| crystal | symmetry | case | functional | remark | result | observed |
|---|---|---|---|---|---|---|
| monoclinic AsIr2S2Sb | P2_1, #4 | - | PBE0@PBE | - | calculated VBM–CBM gap 2.72 eV | - |
| hexagonal nickel selenide | P6_3/mmc, #194 | (10-10) slab, 6.3 Å film | DFT (LDA) | doubtful | D(E) averaged from about 0.2 eV below to about 0.2 eV above E_F 0.772 states/eV per atom | - |
| cubic magnesium oxide (MgO) | Fm-3m, #225 | (1 1 0) slab, 16.5 Å film | PBE+D3(BJ) | - | valence band maximum below the vacuum level 4.66 eV | MgO (Fm-3m): ionisation energy = 6.7 eV (MIES) |
| beta-cobalt | - | (1 1 1) slab, 6.0 Å film | DFT (LDA) | - | D(E) averaged from about 0.2 eV below to about 0.2 eV above E_F 1.348 states/eV per atom; near-E_F spin polarization -75.91 %; maximum site-projected spin moment 1.654 μB | - |
| diamond cubic Si | Fd-3m | - | DFT-PBE | - | Voigt–Reuss–Hill shear modulus 63.63 GPa; Hill-averaged Young's modulus 154.3 GPa; stiffness matrix element C11 154.8 GPa; stiffness matrix element C12 56.74 GPa; stiffness matrix element C44 75.76 GPa; ν_VRH 0.212 | shear modulus = 66.6 GPa (isotropic aggregate from single-crystal elastic constants), Young's modulus = 169 GPa (single crystal, bulk crystal), C11 = 166 GPa (cubic, single crystal, 298 K), C12 = 63 GPa (single crystal), C44 = 79.5 GPa (single crystal), Poisson's ratio = 0.28 (298 K) |
| orthorhombic CoMnNiPd | Pmm2, #25 | (1 1 0) slab, 4.2 Å film | BLYP | - | D(E) averaged from about 0.2 eV below to about 0.2 eV above E_F 1.074 states/eV per atom; near-E_F spin polarization -65.29 %; maximum site-projected spin moment 3.720 μB | - |
| orthorhombic C3Ti2V | Immm, #71 | - | DFT-PBE | - | D(E) averaged from about 0.4 eV below to about 0.4 eV above E_F 0.318 states/eV per atom | - |
| trigonal AsIMg2 | P3m1, #156 | neutral iodine vacancy, under -0.75% of biaxial strain in the (0001) plane (on the ordered crystal's own axes), 36-atom cell, from the pure elements | DFT-PBEsol | - | defect formation energy 3.37 eV | - |
| rhombohedral NbRu4TaTi2 | R-3m, #166 | tungsten incorporated on the niobium sublattice, 1 in 4 | PET-OMat-S (machine-learned potential) | - | substitution energy E_sub 1.01 eV | - |
| monoclinic Ge4SSe2Te | Pm, #6 | neutral antisite sulfur on the selenium sublattice (site 1 of 2), 32-atom cell, from the pure elements | rSCAN | doubtful: it includes the strain energy of another functional's geometry | defect formation energy -0.07 eV | - |
| rhombohedral BiSbSe3 | R3m, #160 | two-dimensional crystal, 1 layer | DFT (LDA) | - | calculated VBM–CBM gap 0.67 eV | - |
| rhombohedral lithium bismuthate (LiBiO3) | R-3, #148 | - | AM05 | - | electron effective mass 0.36 m0 | - |
| hexagonal AsNi2P | P-6m2, #187 | (11-20) slab, 7.0 Å film | DFT-PBEsol | - | average distance from each atom to its closest neighbor 2.246 Å; slab thickness between the outermost nuclei 5.591 Å; shortest nearest-neighbor distance 2.176 Å | - |
| orthorhombic Ir3Pt | Pmmn, #59 | - | DFT-PBE | - | D(E) averaged from about 0.2 eV below to about 0.2 eV above E_F 1.051 states/eV per atom | - |
| rhombohedral CHfNZr | R3m, #160 | phosphorus incorporated on the carbon sublattice, 1 in 7 | MACE-MPA-0 (machine-learned potential) | - | substitution energy E_sub 0.95 eV | - |
| bcc Fe | Im-3m | (111) surface, 4.0 Å film | DFT-PBEsol | - | maximum site-projected spin moment 2.785 μB | - |